Calculated properties

Within HSE06 on r2SCAN geometries, O-substituted InP (F-43m, 3.7% O occupancy on the P site, 7.3×10²⁰ cm⁻³) (periodically arranged neutral impurities, cell dimensions from r2SCAN+rVV10 for the undoped crystal, no spin-orbit interaction) (remark: not checked against measurements) is found to have a calculated undoped host band gap of 1.406 eV.
In-substituted SiGe (F-43m, 0.926% In occupancy on the Ge site, 2.2×10²⁰ cm⁻³) (ordered alloy, periodically repeated neutral dopants, lattice constants fixed at the undoped r2SCAN values, no SOC) was studied in LAK on r2SCAN geometries (remark: not checked against measurements), where its calculated undoped host band gap equals 1.112 eV.
β-Ga2O3 (C2/m) with Cl on 2.78% of the O sites (1.6×10²¹ cm⁻³) (periodic array of neutral dopants, site beside 3 Ga (1 of them tetrahedral), at the undoped r2SCAN lattice, site symmetry m, no spin-orbit coupling) was studied in DFT (r2SCAN) (remark: not checked against measurements), where its calculated undoped host band gap equals 2.964 eV.
Within TASK on r2SCAN geometries, InGaZnO4:Ta (R3m, 25% substitution on the In site, [Ta] = 3.1×10²¹ cm⁻³) (Ga and Zn on separate crystal planes, periodically arranged neutral dopants, cell fixed to the undoped r2SCAN one, spin-orbit interaction omitted) (remark: not checked against measurements) is found to have a calculated undoped host band gap of 2.669 eV.
Within HSE06 on r2SCAN geometries, N-site-doped GaN (P63mc, [Si]/([Si]+[N]) = 2.78%, N_Si = 1.2×10²¹ cm⁻³) (regularly spaced neutral dopants, constrained to the pristine r2SCAN cell, no SO coupling) (remark: not checked against measurements) is found to have a calculated undoped host band gap of 3.199 eV.
Sn-substituted SiGe (F-43m, 3.12% Sn occupancy on the Si site, 7.3×10²⁰ cm⁻³) (ordered alloy, periodically repeated neutral dopants, lattice constants fixed at the undoped r2SCAN values, no SOC) was studied in LAK on r2SCAN geometries (remark: not checked against measurements), where its calculated undoped host band gap equals 1.112 eV and its calculated E_LUMO − E_HOMO of the doped cell over the sampled k-points equals 1.070 eV.
c-Ge (Fd-3m) containing 1.4×10²¹ Tl atoms per cm³ on lattice sites (3.12 at.%) (periodic arrangement of neutral dopant atoms, undoped bulk r2SCAN cell dimensions, without spin-orbit coupling, E_CBM evaluated at L) was studied in HSE06 on r2SCAN geometries (remark: not checked against measurements; the band edge that is followed isn't the host's outermost in this method), where its calculated undoped host band gap equals 0.733 eV.
Within HSE06 on r2SCAN geometries, InGaZnO4:Nb (R3m, 11.1% substitution on the In site, [Nb] = 1.4×10²¹ cm⁻³) (periodically doped crystal, Ga and Zn segregated by layer, neutral dopants in a Cs configuration, cell held at the pristine r2SCAN size and shape, no spin-orbit interaction) (remark: not checked against measurements) is found to have a calculated undoped host band gap of 2.995 eV.